Simulation summary

Compound & Symmetry & Theory & Calculated distance of the optical gap E$_{opt}$ from 4.4 eV [eV] \\
\hline
Br1 Cs2 H1 & Pmma, No. 51 & derived from G0W0 with the Bethe-Salpeter equation (from r2SCAN) & 0.21 \\
Ge1 K2 Mg1 S4 & I$\bar{4}$2m, No. 121 & derived from G0W0 with the Bethe-Salpeter equation (from r2SCAN) & 0.22 \\